When Ba₃Rh₄Ga₄ intermetallic [I-43m] is calculated with DFT-r2SCAN, the ωp is 2.84 eV, the Fermi-surface rms average of vF is 2.93 ×10⁵ m/s and the electrical resistivity times electron MFP is 20.2 ×10⁻¹⁶ Ω m².